At the DFT-LDA level, a two-dimensional (2D) nanosheet of SnBiSbTe4 (two layers, turned 180°, Te over Te) (remark: doubtful) shows an E_vac − E_VBM of 5.15 eV.

According to r²SCAN+D3(BJ)-ATM, a two-dimensional (2D) nanosheet of ordered In0.5Ga0.5S0.5Te0.5 (two layers, turned 180°, S over Te) (remark: doubtful) has an E_vac − E_CBM of 3.48 eV.